First-principles data

Formula	System	Functional	Remark	Energy required to remove the adatom from the surface to vacuum as a free atom [eV]
one adsorbed Mg atom on the bare (100) surface of TiC	non-reacted adsorption configuration	RPBE	the same calculation in r2SCAN+rVV10 missed its lab check	0.46